Simulation summary

[detailed balance with unit sticking on r2SCAN+rVV10//rev-vdW-DF2] ZnF2 adsorbed on Ir(111) (remark: the same calculation in rev-vdW-DF2 missed its lab check on binding energies): log10(k_des/s⁻¹) at 200 °C = -3.3, log10(k_des/s⁻¹) at 300 °C = -0.2, log10(k_des/s⁻¹) at 400 °C = 1.9
[detailed balance with unit sticking on r2SCAN+rVV10//rev-vdW-DF2] Co(tmeda)Cl2 adsorbed on Co(0001), tmeda: tetramethylethylenediamine (remark: the same calculation in rev-vdW-DF2 missed its lab check on binding energies; a bond is so stretched that an adsorbate may be little more than its pieces; some starts fell apart, so it may be short-lived): log10(k_des/s⁻¹) at 200 °C = -15.3, log10(k_des/s⁻¹) at 300 °C = -9.3, log10(k_des/s⁻¹) at 400 °C = -5.1
[detailed balance with unit sticking on RPBE//rev-vdW-DF2] Al(CH3CH(CH3)O)Cl2 on the Al-terminated γ-TiAl(110) surface (remark: the same calculation in rev-vdW-DF2 missed its lab check on binding energies): log10(k_des/s⁻¹) at 200 °C = 3.4, log10(k_des/s⁻¹) at 300 °C = 5.9, log10(k_des/s⁻¹) at 400 °C = 7.7
[detailed balance with unit sticking on r2SCAN+rVV10//rev-vdW-DF2] CH2CHCHCH2 adsorbate on Ru(10-11) (remark: the same calculation in rev-vdW-DF2 missed its lab check on binding energies): log10(k_des/s⁻¹) at 200 °C = -16.0, log10(k_des/s⁻¹) at 300 °C = -10.0, log10(k_des/s⁻¹) at 400 °C = -5.8
[detailed balance with unit sticking on r2SCAN+rVV10//rev-vdW-DF2] cod adsorbed on Rh(111), cod: 1,5-cyclooctadiene (remark: the same calculation in rev-vdW-DF2 missed its lab check on binding energies; the slab's lower magnetic state isn't used): log10(k_des/s⁻¹) at 200 °C = -9.0, log10(k_des/s⁻¹) at 300 °C = -4.1, log10(k_des/s⁻¹) at 400 °C = -0.8
[detailed balance with unit sticking on RPBE//rev-vdW-DF2] CH2CCHCCH on Al/Ir-terminated IrAl(110) (remark: the same calculation in rev-vdW-DF2 missed its lab check on binding energies): log10(k_des/s⁻¹) at 200 °C = -2.6, log10(k_des/s⁻¹) at 300 °C = 1.4, log10(k_des/s⁻¹) at 400 °C = 4.2
[detailed balance with unit sticking on r2SCAN+rVV10//rev-vdW-DF2] SiCl3CH3 adsorbed on the (111) facet of CoSi2 with Si as the terminating layer (remark: the same calculation in rev-vdW-DF2 missed its lab check on binding energies): log10(k_des/s⁻¹) at 200 °C = 12.2, log10(k_des/s⁻¹) at 300 °C = 12.8, log10(k_des/s⁻¹) at 400 °C = 13.1
[detailed balance with unit sticking on optB88-vdW//rev-vdW-DF2] SiI2 on (131)-oriented C54 TiSi2 with a mixed Si/Ti terminating layer (crystal axes chosen so that a < b < c) (remark: the same calculation in rev-vdW-DF2 missed its lab check on binding energies; some starts fell apart, so it may be short-lived): log10(k_des/s⁻¹) at 200 °C = -14.7, log10(k_des/s⁻¹) at 300 °C = -9.2, log10(k_des/s⁻¹) at 400 °C = -5.3
[detailed balance with unit sticking on optB88-vdW//rev-vdW-DF2] surface-adsorbed cyclo-CH2CH2CH2CHCH on Si-terminated, (10-11)-oriented hexagonal MoSi2 (remark: the same calculation in rev-vdW-DF2 missed its lab check on binding energies): log10(k_des/s⁻¹) at 200 °C = 3.4, log10(k_des/s⁻¹) at 300 °C = 5.9, log10(k_des/s⁻¹) at 400 °C = 7.7
[detailed balance with unit sticking on optB88-vdW//rev-vdW-DF2] BH3 adsorbate on Mo(321) (remark: the same calculation in rev-vdW-DF2 missed its lab check on binding energies): log10(k_des/s⁻¹) at 200 °C = -11.7, log10(k_des/s⁻¹) at 300 °C = -6.8, log10(k_des/s⁻¹) at 400 °C = -3.4
[detailed balance with unit sticking on RPBE//rev-vdW-DF2] C2H2 adsorbed on Ru/Si-terminated CsCl-type RuSi(110) (remark: the same calculation in rev-vdW-DF2 missed its lab check on binding energies): log10(k_des/s⁻¹) at 200 °C = 6.2, log10(k_des/s⁻¹) at 300 °C = 8.1, log10(k_des/s⁻¹) at 400 °C = 9.5
[detailed balance with unit sticking on rev-vdW-DF2] Al(CH3CH(CH2)CH3)2(CH3O) adsorbed on Al-terminated Al3Ta(110) (remark: this method missed its lab check on binding energies; a bond is so stretched that an adsorbate may be little more than its pieces; some starts fell apart, so it may be short-lived): log10(k_des/s⁻¹) at 200 °C = -5.3, log10(k_des/s⁻¹) at 300 °C = -1.0, log10(k_des/s⁻¹) at 400 °C = 1.9